Computed values

At the PBEsol level, monolayer NbOI2 in the NbOI2-type structure (relaxed from an initially polar configuration at a biaxial strain of -1%) (remark: the same calculation in r2SCAN+rVV10 missed its lab check; it has no polar well) shows a metal polar displacement along the M–O chain axis of 0.000 angstrom.